La2YGaO6 (R-3, No. 148); r2SCAN; ΔH_f -3.31 eV per atom
Zr2TiN4 (Pnma, No. 62); r2SCAN; ΔH_f -1.65 eV per atom
Sr3Sc3Sb4 (P21/m, No. 11); r2SCAN; ΔH_f -1.00 eV per atom
MgSb2S4 (Pbam, No. 55); r2SCAN+rVV10; ΔH_f -0.65 eV per atom
In2MoO3 (P21/c, No. 14); r2SCAN; ΔH_f -1.52 eV per atom
Mg2VO3 (P21/m, No. 11); r2SCAN+U; ΔH_f -2.74 eV per atom
tritin tetraoxide (C2/m, No. 12); r2SCAN+rVV10; ΔH_f -1.59 eV per atom
Ni2Co2SeS7 (Pm, No. 6); r2SCAN; ΔH_f -0.40 eV per atom
melilite-type Sr2Al2SiO7; r2SCAN; ΔH_f -3.30 eV per atom; vs measured: formation enthalpy = -941.83 kcal/mol (298 K)
TlCu3O4 (Fm-3m); r2SCAN+U; ΔH_f -0.71 eV per atom
LaYMn2As2Te2 (Pmm2, No. 25); r2SCAN+rVV10; ΔH_f -1.20 eV per atom
SnGe5Si (P2221, No. 17); r2SCAN; ΔH_f 0.03 eV per atom